Simulation summary

r²SCAN+D3(BJ) predicts that rhombohedral ZnIn2TiO6 in #146 has an E_form of -2.24 eV per atom.
GGA-PBEsol predicts that tetragonal Cs2O8IBr in #119 (remark: without LO-TO splitting) has a maximum zone-center phonon frequency (no LO-TO splitting) of 868 cm⁻¹.
GGA-PBEsol gives CoNiTe2O2 in P4mm (+2.4% biaxial strain in the (001) plane) a mean atomic volume of 17.6 A^3/atom.
GGA-PBEsol predicts that monoclinic Sr2N2Cl in #15 (-3% isotropic strain within the (001) plane) has a min. optical phonon freq. at Γ (imag. as negative) of 88.85 cm⁻¹.